Simulation summary

When the gas-phase dissociative ionization e⁻ + AlMeI2 → AlI2 + CH3⁺ + 2 e⁻ is calculated with ωB97M-V//ωB97X-D3(BJ) (remark: not checked against measurements), the thermochemical threshold energy at 0 K is 13.22 eV. We ran r2SCAN+rVV10 on polar orthorhombic (Pca21) HfO2 with Ti on 6.25% of the cation sites ((001) film at -1% biaxial strain, one quasi-random Hf30Ti2O64 cell, uniform polarization reversal with the polar and spacer layers swapping roles) (remark: this method missed its lab check; real films switch at far lower fields) and found that its intrinsic coercive field from the path's steepest slope (forward) is 19.0 MV/cm and its intrinsic coercive field from the path's steepest slope (backward) is 19.0 MV/cm. When PbZr2C MAX phase (structure optimized with r2SCAN) is calculated with DFT (PBEsol), the mean Fermi velocity is 6.41 ×10⁵ m/s. We ran RPBE//r2SCAN+rVV10 on the reaction Si-H* + Hf(NEt2)4 → Si-Hf(NEt2)3* + HNEt2 (ligand exchange on a hydrogen-ended surface) on Si(100)-(2×1) with H-Si-Si-H surface dimers (surface supercell of 1.18 nm²) (remark: not checked against measurements) and found that its adsorption energy before reaction (negative if bound) is 0.60 eV, its reaction energy (from the separated reactants to the separated products) is 0.78 eV, its reaction energy (from the separated reactants to the separated products, at the best site found) is 0.87 eV, its reaction energy (from the separated reactants to the adsorbed products, before desorption) is 1.80 eV and its desorption energy of the gaseous product is -1.02 eV. When a heterostructure of monolayer WS2 on polar monolayer CuBiP2S6 (2×2 WS2 on the Cu side of a 1×1 polar layer strained to match, P toward WS2) is calculated with r2SCAN+rVV10 (remark: not checked against measurements), the computed band gap is 1.9 eV. When the dissociation of an isolated PtBr4 molecule into PtBr3 and Br⁻ upon capture of a free electron is calculated with ωB97M-V//ωB97X-D3(BJ) (remark: not checked against measurements; a ground state's spin is unsure), the thermochemical threshold energy at 0 K is -2.01 eV. We ran r2SCAN+rVV10 on the reaction Zn-O + HF → Zn-F + H-O of one molecule with one Zn-O bond in InGaZnO4 in non-crystalline form (at one 2.08 Å bond picked as typical, with the attacked Zn bonded to 5 O, and the leaving O to 3 Zn and 1 In at angles of 86°, 110° and 116° to the bond, before the molecule comes) (remark: a learned potential made the glass) and found that its Bader charge of the attacked Zn is 1.33 e and its Bader charge of the leaving O is -1.26 e. When the gas-phase reaction SiI3N(C(CH3)(NCH(CH3)2))(CH(CH3)2) → CH3CH(CH3)NC(CH3)NC(CH3)CH3 + SiHI3 is calculated with RPBE//PBE0-D3(BJ) (remark: the same calculation in ωB97M-V missed its lab check on main-group barriers), the activation enthalpy at 298 K (one step) is 187.3 kJ/mol. When isolated K atom on a suspended pristine 1H-MoSe2 monolayer (at the saddle point for penetration through the sheet) is calculated with r2SCAN+rVV10, the deformation energy of the sheet is 6.49 eV. When the gas-phase reaction Ca(OEt)2 → Ca(OEt) + OEt is calculated with a collision-limit estimate on CCSD(T)//PBE0-D3(BJ) (remark: not checked against measurements), the log10 of an upper bound on the high-pressure rate constant in s⁻¹ (200 °C) is -26.7, the log10 of an upper bound on the high-pressure rate constant in s⁻¹ (300 °C) is -18.8 and the log10 of an upper bound on the high-pressure rate constant in s⁻¹ (400 °C) is -13.3. We ran rev-vdW-DF2//r2SCAN+rVV10 on the reaction H2O(g) → OH* + H* (dissociative adsorption) at the two atoms of one dimer (bare Ge and bare Ge) on otherwise H-terminated Ge(001)-(2×1) (surface supercell of 2.56 nm²) (remark: r2SCAN+rVV10 missed its lab check on barriers) and found that its activation barrier (from the adsorbed state) is 0.75 eV, its transition-state energy (relative to the separated reactants) is 0.28 eV and its reverse barrier is 1.29 eV. We ran HSE06-D3(BJ)//r2SCAN+rVV10 on the etch step (*N)2(*NH)HfF + HF(g) + H2O(g) → (*N)2HfF2···*NH2 + H2O(g) (HF adding across the Hf-N back bond (to *NH), with H2O as the proton's relay; Hf in place of the reacting Si atom; the site also has a dative bond to *NH) on NH2/NH-terminated β-Si3N4(0001) (6.0 NH2/nm², 6.0 NH/nm²) (in-plane cell area of 1.50 nm²) and found that its computed gap of the thin slab with its surface states (before the step) is 4.33 eV, its highest occupied level of the slab (before the step, relative to vacuum) is -5.16 eV, its lowest unoccupied level of the slab (before the step, relative to vacuum) is -0.83 eV, its computed gap of the thin slab with its surface states (after the step, with any gaseous product gone) is 4.54 eV, its highest occupied level of the slab (after the step, with any gaseous product gone, relative to vacuum) is -5.33 eV and its lowest unoccupied level of the slab (after the step, with any gaseous product gone, relative to vacuum) is -0.78 eV. When NH2NH(ads) → NH2N(ads) + H(ads) on the Mo(110) surface is calculated with RPBE//rev-vdW-DF2 (remark: not checked against measurements), the reaction energy (each species adsorbed separately) is -0.60 eV. When t-phase HfO2 (P42/nmc) with 12.5% Y (cation-site basis) and 3.12% compensating O vacancies (O-site basis) (lattice-matched to the polar phase's (111) plane under +2% biaxial strain, own minimum-energy orientation, cation disorder from a single Hf28Y4O62 SQS) is calculated with r2SCAN+rVV10 (remark: the tetragonal cell is distorted, and is tetragonal only on average), the density is 9.657 g/cm³ and the effective polar phonon frequency is 222 cm-1. We ran ωB97M-V//ωB97X-D3(BJ) on e + POBr2 → O + PBr2+ + 2e (dissociative ionization, gas phase) (remark: not checked against measurements) and found that its thermochemical threshold energy at 0 K is 13.17 eV. When an O atom (bonded to 1 Ga and 3 Zn; 3.54 Å from the defect) at an O vacancy (charge +2; the missing O was bonded to 2 In and 2 Zn; nearest metals In at 2.2 Å, Zn at 2.2 Å, Zn at 2.2 Å, In at 2.3 Å and Zn at 3.6 Å) in amorphous In-Ga-Zn oxide (In:Ga:Zn = 5:1:6) is calculated with LAK on r2SCAN geometries (remark: such values missed their lab check; a learned potential made the glass; includes a lasting rearrangement of the glass), the quadrupole coupling C_Q of ¹⁷O is -2.73 MHz. When H2O adsorbed on a full inhibitor layer of aniline (bound by aniline + OH* → C6H6N* + H2O; 2.3 per nm²) on hydroxylated monoclinic ZrO2(-111), with 4.5 bridging OH per nm² (1.33 nm² cell) is calculated with r2SCAN+rVV10 (remark: this method missed its lab check on layers' densities and losses), the molecular adsorption energy (negative if bound) is -1.00 eV. When the gas-phase reaction InCl2(SH) → InCl2 + SH is calculated with a collision-limit estimate on ωB97M-V//PBE0-D3(BJ) (remark: not checked against measurements), the log10 of an upper bound on the high-pressure rate constant in s⁻¹ (200 °C) is -15.0, the log10 of an upper bound on the high-pressure rate constant in s⁻¹ (300 °C) is -9.3 and the log10 of an upper bound on the high-pressure rate constant in s⁻¹ (400 °C) is -5.3. When the etch step (*Ge)(*Si)GeCl2 + HCl(g) → (*Si)GeCl3 + *GeH (HCl breaking the Ge-Ge back bond; once the site has reacted with 1 HCl) on Si0.5Ge0.5(100)-(2×1):Cl (one Cl per dimer atom) (at the Ge that starts bonded to Cl at 2.17, Cl at 2.18, Si at 2.41 and Ge at 2.45 Å, whose 2.45 Å bond breaks, 1.22 nm² cell) is calculated with transition-state theory on RPBE//r2SCAN+rVV10 (remark: r2SCAN+rVV10 missed its lab check on barriers; includes the strain of a crowded layer; one random arrangement of the alloy), the log10 of the rate of crossing the barrier in s⁻¹ (from the gas at 1 Torr, per free site, 25 °C) is -33.3, the log10 of the rate of crossing the barrier in s⁻¹ (from the gas at 1 Torr, per free site, 250 °C) is -17.9 and the log10 of the rate of crossing the barrier in s⁻¹ (from the gas at 1 Torr, per free site, 600 °C) is -9.6. When interfacial F in the Cu(111)/Ta-TaN(0001) coincidence interface (Ta-terminated TaN, WC structure type) (interfacial solute density of one atom per 0.66 nm², 4:3 surface cells in coincidence at 30°, TaN side strained by -0.6% and -0.6%) is calculated with DFT (PBEsol) (remark: not checked against measurements; an idealized interface, with no sites tried inside the TaN; the two sides sheared, so it depends on the coverage), the segregation energy from a substitutional site in bulk Cu (negative if bound) (most stable site) is -0.79 eV. When gaseous AsPhCl (name: chloro(phenyl)arsenic) is calculated with ωB97M-V//ωB97X-D3(BJ) (remark: not checked against measurements), the adiabatic electron affinity is 1.63 eV. We ran r2SCAN meta-GGA on Cr2Ta (P63/mmc, no. 194) (structure optimized with r2SCAN) and found that its mean Fermi velocity is 2.83 ×10⁵ m/s. When the gas-phase reaction InH3 → InH + H2 is calculated with ωB97M(2)//PBE0-D3(BJ) (remark: not checked against measurements), the activation enthalpy at 298 K (one step) is 232.1 kJ/mol. When a single Mo adatom on one layer of pseudomorphic Mo on Ru(0001) is calculated with r2SCAN+rVV10 (remark: this method missed its lab check on metal adatoms; the added element's arrangement is assumed), the adsorption energy from the free atom (negative if bound) is -5.017 eV. We ran optB88-vdW//rev-vdW-DF2 on the reaction EtCpH* → (EtCp)* + H* on Ni/Si-terminated NiSi(111) (EtCpH: 1-ethylcyclopentadiene) (remark: the same calculation in rev-vdW-DF2 missed its lab check) and found that its activation barrier from the adsorbed reactant is 0.69 eV and its energy of the transition state relative to the gas-phase reactant is -1.33 eV. We ran HSE06-D3(BJ) on r2SCAN+rVV10 geometries on an AbC BcA-stacked parallel PtSe2-on-ZrS2 heterobilayer (site order bottom to top, uppercase = anion, coherently strained layers) (remark: not checked against measurements; sensitive to the layer spacing, which this method didn't relax) and found that its energy relative to AbC AbC stacking is 32.83 meV per unit cell. When the reaction O-SiCl3* + H2O + H2O → O-SiCl2(OH)* + HCl + H2O (co-reactant's ligand exchange; following O-H* + SiCl4 → O-SiCl3* + HCl; the grafted Si is bonded to one O of the surface) on OH-terminated α-cristobalite SiO2(101), 4.9 single SiOH/nm² (surface supercell of 1.63 nm²) is calculated with r2SCAN+rVV10 (remark: not checked against measurements), the co-adsorption energy of both molecules before reaction (negative if bound) is -1.54 eV, the reaction energy (from the separated reactants to the separated products) is -0.13 eV, the reaction energy (from the separated reactants to the separated products, at the best site found) is -0.49 eV, the reaction energy (from the separated reactants to the adsorbed products, before desorption) is -1.20 eV and the desorption energy of both gaseous products is 1.08 eV. We ran B2GP-PLYP-D3(BJ)//ωB97X-D3(BJ) on the gas-phase dissociative ionization e⁻ + MgCl(OiPr) → Mg(OiPr)⁺ (rearranged) + Cl + 2 e⁻ (remark: not checked against measurements) and found that its thermochemical threshold energy at 0 K is 11.88 eV. When Ni on Hf's site in monoclinic HfO2 (P21/c) (charge -2, spin 1, about C1 symmetry, nucleus: Hf with 7 O at 1.97 to 2.28 Å, 3.78 Å from the atom with the most spin) is calculated with HSE06 hybrid DFT (remark: hardly checked against measurements for such a metal; the isotropic part lacks core polarization), the isotropic ¹⁷⁷Hf hyperfine coupling a is 6.18 MHz and the axial ¹⁷⁷Hf hyperfine coupling b (A∥ = a + 2b) is 0.34 MHz. When the gas-phase ion-pair formation e⁻ + Pt(MeCp)Me → PtMe⁻ + MeCp⁺ + e⁻ is calculated with B2GP-PLYP-D3(BJ)//ωB97X-D3(BJ) (remark: not checked against measurements; a ground state's spin is unsure), the thermochemical threshold energy at 0 K is 9.03 eV. When P21/c Hf0.5Zr0.5O2 with 6.25% of the cations replaced by La and 6.25% by Ta (lattice-matched to the polar phase's (001) plane under 0% biaxial strain, own minimum-energy orientation, cation disorder from a single Hf14Zr14La2Ta2O64 SQS) is calculated with r2SCAN+rVV10, the volume per cation site is 34.97 Å³ and the mean in-plane stress (positive if tensile) is -0.9 GPa. We ran rev-vdW-DF2 on the reaction between RuCl4 and SiH3 adsorbates giving surface-bound RuCl3 and SiH3Cl on the (110) face of CsCl-type RuSi terminated by both ruthenium and silicon (remark: this method puts whole depositions too far uphill) and found that its reaction energy (each species adsorbed separately) is -0.32 eV.